Ti2Ni2Rh2GaAl (P-4m2)
functional: r2SCAN
ħω_p (intraband, unscreened): 2.01 eV
lowest unscreened intraband plasma energy over electric-field directions: 1.71 eV
position of the lowest plasmon resonance: 16.90 eV
total solar absorptance of an opaque surface: 46 %
VLT (10 nm film): 16 %
width of the hyperbolic frequency range: 0.00 eV

KIrV2O8 (C2/m)
functional: r2SCAN
computed E_gap: 0.00 eV